DFT results

revTPSS run on RuNiSi4 [P4/mmm] finished: DOS near E_F (about ±0.4 eV) = 0.340 states/eV per atom